MgSiAs2 (space group P3m1), (11-20) surface, 8.0 Å film
functional: PBEsol+D3(BJ)
remark: doubtful: it includes the strain energy of another functional's geometry
surface energy: 0.6 J/m2

hexagonal BaFeNiAl$_{9}$ (space group P$\bar{6}$m2), neutral Fe$_{Al}$ (next to 8 Al and 2 Fe), 24 atoms per supercell
functional: PBEsol
density of states within about 0.4 eV of the Fermi level: 0.396 states/eV per atom
spin polarisation near the Fermi level: -18.38 %
net spin moment of the cell: 3.299 μB
largest spin moment on one atom: 2.456 μB